{"formula": "gas-phase reaction [Pb(OMe)2]2 → 2 Pb(OMe)2", "xc": "a collision-limit estimate on CCSD(T)//PBE0-D3(BJ)", "remark": "not checked against measurements", "maximum possible log10 k∞ at 200 °C, k∞ in s⁻¹": 0.0, "maximum possible log10 k∞ at 300 °C, k∞ in s⁻¹": 3.4, "maximum possible log10 k∞ at 400 °C, k∞ in s⁻¹": 5.8}
{"formula": "gas-phase reaction ZrCl3(OEt) → ZrCl3 + OEt", "xc": "a collision-limit estimate on ωB97M(2)//PBE0-D3(BJ)", "remark": "not checked against measurements", "maximum possible log10 k∞ at 200 °C, k∞ in s⁻¹": -35.1, "maximum possible log10 k∞ at 300 °C, k∞ in s⁻¹": -25.6, "maximum possible log10 k∞ at 400 °C, k∞ in s⁻¹": -18.9}
{"formula": "gas-phase reaction MoO(OtBu)4 → MoO(OtBu)3 + OtBu", "xc": "a collision-limit estimate on r2SCAN-D4//PBE0-D3(BJ)", "remark": "not checked against measurements", "maximum possible log10 k∞ at 200 °C, k∞ in s⁻¹": -6.7, "maximum possible log10 k∞ at 300 °C, k∞ in s⁻¹": -1.8, "maximum possible log10 k∞ at 400 °C, k∞ in s⁻¹": 1.6}
{"formula": "gas-phase reaction SnHBr3 → SnBr3 + H", "xc": "a collision-limit estimate on ωB97M(2)//PBE0-D3(BJ)", "remark": "not checked against measurements", "maximum possible log10 k∞ at 200 °C, k∞ in s⁻¹": -14.7, "maximum possible log10 k∞ at 300 °C, k∞ in s⁻¹": -9.2, "maximum possible log10 k∞ at 400 °C, k∞ in s⁻¹": -5.3}
{"formula": "gas-phase reaction Co(dmp)3 → Co(dmp)2 + dmp", "case": "dmp: 3-dimethylaminopropyl", "xc": "a collision-limit estimate on PBE0-D3(BJ)", "remark": "not checked against measurements; a ground state's spin is unsure", "maximum possible log10 k∞ at 200 °C, k∞ in s⁻¹": 11.1, "maximum possible log10 k∞ at 300 °C, k∞ in s⁻¹": 13.1}
{"formula": "gas-phase reaction PdCl2(PMe3)2 → PdCl(PMe3)2 + Cl", "xc": "a collision-limit estimate on PBE0-D3(BJ)", "remark": "not checked against measurements", "maximum possible log10 k∞ at 200 °C, k∞ in s⁻¹": -21.9, "maximum possible log10 k∞ at 300 °C, k∞ in s⁻¹": -15.1, "maximum possible log10 k∞ at 400 °C, k∞ in s⁻¹": -10.2}
{"formula": "the gas-phase reaction IrCp(CO)2 → IrCp(CO) + CO", "xc": "a collision-limit estimate on r2SCAN-D4//PBE0-D3(BJ)", "remark": "not checked against measurements; a ground state's spin is unsure", "maximum possible log10 k∞ at 200 °C, k∞ in s⁻¹": -14.4, "maximum possible log10 k∞ at 300 °C, k∞ in s⁻¹": -8.7, "maximum possible log10 k∞ at 400 °C, k∞ in s⁻¹": -4.6}
{"formula": "gas-phase reaction ZnCl(iPr-amd) → ZnCl + iPr-amd", "case": "iPr-amd: N,N'-diisopropylacetamidinato", "xc": "a collision-limit estimate on CCSD(T)//PBE0-D3(BJ)", "remark": "not checked against measurements", "maximum possible log10 k∞ at 200 °C, k∞ in s⁻¹": -24.9, "maximum possible log10 k∞ at 300 °C, k∞ in s⁻¹": -17.2, "maximum possible log10 k∞ at 400 °C, k∞ in s⁻¹": -11.8}
{"formula": "gas-phase reaction Ir(MeCp)(cod) → Ir(MeCp) + cod", "case": "cod: 1,5-cyclooctadiene", "xc": "a collision-limit estimate on PBE0-D3(BJ)", "remark": "not checked against measurements", "maximum possible log10 k∞ at 200 °C, k∞ in s⁻¹": -33.7, "maximum possible log10 k∞ at 300 °C, k∞ in s⁻¹": -24.1, "maximum possible log10 k∞ at 400 °C, k∞ in s⁻¹": -17.3}
{"formula": "the gas-phase reaction WF5(SMe) → WF5 + SMe", "xc": "a collision-limit estimate on PBE0-D3(BJ)", "remark": "not checked against measurements", "maximum possible log10 k∞ at 200 °C, k∞ in s⁻¹": -5.7, "maximum possible log10 k∞ at 300 °C, k∞ in s⁻¹": -1.3, "maximum possible log10 k∞ at 400 °C, k∞ in s⁻¹": 1.7}
{"formula": "the gas-phase reaction B(NHMe)3 → B(NHMe)2 + NHMe", "xc": "a collision-limit estimate on ωB97M-V//PBE0-D3(BJ)", "remark": "not checked against measurements", "maximum possible log10 k∞ at 200 °C, k∞ in s⁻¹": -35.1, "maximum possible log10 k∞ at 300 °C, k∞ in s⁻¹": -25.5, "maximum possible log10 k∞ at 400 °C, k∞ in s⁻¹": -18.8}
{"formula": "gas-phase reaction InF2 → InF + F", "xc": "a collision-limit estimate on ωB97M(2)//PBE0-D3(BJ)", "remark": "not checked against measurements", "maximum possible log10 k∞ at 200 °C, k∞ in s⁻¹": -11.9, "maximum possible log10 k∞ at 300 °C, k∞ in s⁻¹": -7.2, "maximum possible log10 k∞ at 400 °C, k∞ in s⁻¹": -3.8}